vdW-DF-cx+U+SOC predicts that PrIrPt (No. 74) (-1% [100] uniaxial strain) has a density of states N(E) averaged over approximately E_F ± 0.2 eV of 0.620 states/eV per atom, a max. atomic spin moment m_s of 1.901 μB and a largest single-atom μ_orb (magnitude) of 1.093 μB.

SCAN gives CaAg5Si (No. 123) (keeping the CaPd5Si lattice) a density of states N(E) averaged over approximately E_F ± 0.2 eV of 0.339 states/eV per atom.

v2-sregTM gives Cu3SbS4 (No. 215) (-1.2% [111] uniaxial strain) a density of states N(E) averaged over approximately E_F ± 0.2 eV of 0.244 states/eV per atom.

LDA predicts that Mo2AlC (No. 166) has a density of states N(E) averaged over approximately E_F ± 0.2 eV of 1.064 states/eV per atom and an average v_F of 3.011 10⁵ m/s.

HSE06 gives Mn2Sn (No. 139) (remark: doubtful: it relaxed to a cell whose proportions differ from the given one's by over 8%) a density of states N(E) averaged over approximately E_F ± 0.2 eV of 0.343 states/eV per atom, a spin polarisation near the Fermi level of -34.05 %, a G_Hill of 31.20 GPa, an aggregate Young's modulus Y (VRH) of 81.25 GPa, an elastic constant C11 of 91.29 GPa and an elastic constant C12 of 53.55 GPa.

PBEsol predicts that TaPdS2 (No. 187) has a density of states N(E) averaged over approximately E_F ± 0.2 eV of 0.501 states/eV per atom, an average v_F of 3.655 10⁵ m/s, a G_Hill of 51.46 GPa, an aggregate Young's modulus Y (VRH) of 136.2 GPa, an elastic constant C11 of 178.6 GPa and an elastic constant C12 of 54.25 GPa.

r2SCAN predicts that BaPdCdGa (No. 160) has a density of states N(E) averaged over approximately E_F ± 0.2 eV of 0.574 states/eV per atom and an average v_F of 5.079 10⁵ m/s.

rev-vdW-DF2 gives FeNi4Ge3 (P4/mmm) a density of states N(E) averaged over approximately E_F ± 0.2 eV of 0.691 states/eV per atom, a spin polarisation near the Fermi level of -29.33 % and a max. atomic spin moment m_s of 2.612 μB.

HSE06 gives MgLuPt2Al2 (No. 164) (keeping the MgLaPt2Al2 lattice) a density of states N(E) averaged over approximately E_F ± 0.2 eV of 0.403 states/eV per atom.

LDA (VWN) predicts that MoTa2W3 (P2/m) has a density of states N(E) averaged over approximately E_F ± 0.2 eV of 0.476 states/eV per atom.

HSE06 predicts that Ta3In (No. 123) (ε_biax = +1.2% in the (100) plane) has a density of states N(E) averaged over approximately E_F ± 0.2 eV of 0.430 states/eV per atom, an average v_F of 4.329 10⁵ m/s, a strain energy per atom of 3.563 meV atom⁻¹ and a mean in-plane stress σ_∥ (positive = tensile) of 2.720 GPa.

PBEsol+SOC predicts that Ru3As2 (No. 164) has a density of states N(E) averaged over approximately E_F ± 0.2 eV of 0.679 states/eV per atom.

PBEsol gives TaMo8 (No. 139) a density of states N(E) averaged over approximately E_F ± 0.2 eV of 0.519 states/eV per atom.

WC gives TaCu5 (P4/mmm) a density of states N(E) averaged over approximately E_F ± 0.2 eV of 0.497 states/eV per atom.

SCAN+rVV10 gives B82-Zr2Al (P63/mmc) a density of states N(E) averaged over approximately E_F ± 0.2 eV of 0.867 states/eV per atom.

optB88-vdW predicts that ZrTaRu2 (No. 123) has a density of states N(E) averaged over approximately E_F ± 0.2 eV of 0.876 states/eV per atom and an average v_F of 3.582 10⁵ m/s.